When ordered AgSn1.5Ge0.5Te3 (space group C2/m, #12) is calculated with GGA-PBEsol, the N(E) within ~0.4 eV of EF is 0.336 states/eV per atom.
We ran r²SCAN on BiNi9Sb2O3 (space group P-3m1, #164) (shear strain of +1.2% between the [0001] and [1-100] directions) and found that its N(E) within ~0.4 eV of EF is 0.676 states/eV per atom, its energy relative to the unstrained structure is 0.162 meV/atom and its tangential stress is 0.331 GPa.
We ran WC on Pt5Ni3 (space group Cmmm) (spins ferromagnetic) and found that its N(E) within ~0.4 eV of EF is 1.520 states/eV per atom, its spin polarization around the Fermi energy is -27.02 % and its maximum atom-resolved spin moment is 0.637 μ_B.
We ran r²SCAN+SOC on PbIn3Ru2 (space group Pmmm, #47) and found that its N(E) within ~0.4 eV of EF is 0.541 states/eV per atom and its E − E(Fmmm ordering) is 3.151 meV/atom.
When Ge2Si3C2 (space group R3m, #160) is calculated with GFN1-xTB (tight binding), the N(E) within ~0.4 eV of EF is 0.134 states/eV per atom.
We ran HSE on Fe2TlSe3 (space group Cmcm) (on the lattice of Fe2TlS3) and found that its N(E) within ~0.4 eV of EF is 0.346 states/eV per atom.
When Pt3Fe8Co (space group P2/m, #10) is calculated with GGA-PBEsol, the N(E) within ~0.4 eV of EF is 1.162 states/eV per atom, the spin polarization around the Fermi energy is -24.67 %, the arithmetic mean of the Voigt and Reuss shear moduli is 72.78 GPa, the polycrystalline Young's modulus (Hill) is 193.8 GPa, the maximum atom-resolved spin moment is 2.660 μ_B and the Poisson's ratio (Voigt–Reuss–Hill average) is 0.332.
When CuAu2 (space group Cmcm, #63) is calculated with LAK, the N(E) within ~0.4 eV of EF is 0.263 states/eV per atom.